Simulation summary

| Crystal | Symmetry | Case | Method | Remark | Calculated VBM–CBM gap [eV] |
|---|---|---|---|---|---|
| Y3CoTe | P21/m | (010) surface, 9.7 Å film | HSE06 | - | 0.00 |
| Ga₃AlIn₆P₄As₆ | Pm, monoclinic | - | PBE0 | - | 1.43 |
| Nb6Ni7 | R-3m | - | HSE06 | - | 0.00 |
| Fe₂NbTe₃ | P2₁/m, monoclinic | sheet, 2 layers thick | HSEsol | - | 0.00 |
| Rh₂Mg₂Si (100) | P4/mbm, tetragonal | 9.1 Å slab | HSE06 | - | 0.00 |
| In₄SrBaO₈ | Pm, monoclinic | - | evGW0@PBEsol | - | 3.52 |
| Ba2GeBi2 | C2/m | - | LDA | - | 0.00 |
| manganese titanate | Pnma, orthorhombic | - | HSE06 | not the ground state | 2.50 |
| PbAu₂Y₂ | - | (100) film, ~8 Å thick, outermost Au replaced by Cd | HSE06 | - | 0.00 |
| SnScLaSrO₆ | R3, rhombohedral | - | PBE0 | - | 6.86 |
| TaLa₂N₃O (100) | Immm, orthorhombic | 5.9 Å slab | PBEsol | - | 0.58 |
| TiNbAl6 | C2/m | (010) surface, 9.5 Å film | PBEsol | - | 0.00 |
| In₂Ni₂Rh₄BC | I4/mmm, tetragonal | - | WC | - | 0.00 |
| potassium monophosphide (100) | P2₁2₁2₁, orthorhombic | 9.0 Å slab | MS-PBEl | - | 0.23 |
| MnZrGe | - | (001) film, thickness ≈ 14 Å, indices referred to the ordered cell, Hf substituted for the outermost Zr | HSE06 | - | 0.00 |
| PtCs₂H₄ (100) | P4₂/mnm, tetragonal | 15.2 Å slab | HSE12s | - | 3.97 |